First-principles data

Q: What does r2SCAN+rVV10 give for NaPbScCl6 (space group P-31c)?
A: The effective mass of conduction electrons within the a–b plane is 20 m0.

Q: What does r2SCAN give for Heusler InAu₂Sc?
A: The Sc 3d contribution to N(EF) in states per eV per Sc atom is 0.85, the Au 5d contribution to N(EF) in states per eV per Au atom is 0.088, the In 5s contribution to N(EF) in states per eV per In atom is 0.039 and the In 5p contribution to N(EF) in states per eV per In atom is 0.42.

Task: estimate the r2SCAN result for HfAgTmS₄ (space group Imma, No. 74).
Answer: nearest-neighbour bond length d(Ag–S) 2.52 Å, nearest-neighbour bond length d(Hf–S) 2.53 Å and nearest-neighbour bond length d(Tm–S) 2.67 Å

Q: What does r2SCAN give for AlAuAg₂ (space group C2/m, No. 12)?
A: The average Bader charge of Ag is -0.23 e, the average Bader charge of Au is -1.04 e and the average Bader charge of Al is 1.50 e.

Q: What does r2SCAN shifted to the HSE06 gap give for Zn₂Rb₂Cs₄O₅ (space group C2/m, No. 12)?
A: The long-wavelength index of refraction is 1.81, the high-frequency dielectric constant is 3.28, the index of refraction n for 589 nm light is 1.87, the static electronic birefringence is 0.063, the birefringence (λ = 589 nm) is 0.086 and the Vd is 18.

Task: estimate the r2SCAN result for GaTiZr (space group P4/nmm, No. 129).
Answer: formation energy per atom -0.5 eV per atom

Task: estimate the r2SCAN result for Ni₆YAs₄ (space group P-6m2, No. 187).
Answer: avg. Im ε_inter for λ from 800 to 2500 nm 37

Q: What does r2SCAN give for Ni₉PrSi₂ (space group I4₁/amd, No. 141)?
A: The average Bader charge of Pr is 1.62 e, the average Bader charge of Ni is -0.27 e and the average Bader charge of Si is 0.41 e.

Q: What does r2SCAN give for CuNbSi (space group I4/mmm, No. 139)?
A: The formation energy per atom is -0.5 eV per atom.

Q: What does r2SCAN+U give for CrMnSr₂O₆ (space group Fm-3m, No. 225)?
A: The σ_abs/V for a small spherical nanoparticle in water at λ = 400–700 nm is 9.2 μm²/μm³ and the σ_abs/V for a small spherical nanoparticle in water at λ = 700–1350 nm is 1.9 μm²/μm³.

Q: What does r2SCAN give for rhombohedral Co₇La₂?
A: The mean atomic volume is 15 Å^3/atom.

Q: What does r2SCAN give for Pt₃GeSi₂ (space group P2₁/m, No. 11)?
A: The resistivity–mean free path product along the worst axis is 31.5 ×10⁻¹⁶ Ω m².

Q: What does r2SCAN give for InHf₂ (space group P6₃/mmc, No. 194)?
A: The Vzz at the In nucleus is 1.98 ×10²¹ V/m², the asymmetry parameter of the electric field gradient at In is 0.00, the absolute value of eQV_zz/h at the indium nucleus is 37.0 MHz and the highest In NQR frequency is 6.16 MHz.

Q: What does r2SCAN give for PuNpO₄ (space group R-3m, No. 166)?
A: The nearest-neighbour bond length d(Np–O) is 2.33 Å and the nearest-neighbour bond length d(Pu–O) is 2.33 Å.

Task: estimate the r2SCAN result for SmCu2O4 (space group C2/c).
Answer: electron DOS mass mde 1.6 m0, effective DOS Nc (T = 300 K) 5.2e+19 cm^-3, energy separation to the next conduction band of the same spin 0.46 eV, mh* 5.8 m0, hole density-of-states effective mass 8.5 m0 and Nv at 300 K 6.2e+20 cm^-3

Task: estimate the r2SCAN+U result for Pu₃NiTl₂O₁₂ (space group P-1, No. 2).
Answer: 6s-projected electron count per Tl site in the occupied bands 1.8, mean energy of the filled thallium 6s states measured from the valence band edge -3.40 eV, 6p-projected electron count per Tl site in the occupied bands 0.3, mean energy of the filled thallium 6p states measured from the valence band edge -2.95 eV, 3d-projected electron count per Ni site in the occupied bands 8.1 and mean energy of the filled nickel 3d states measured from the valence band edge -3.14 eV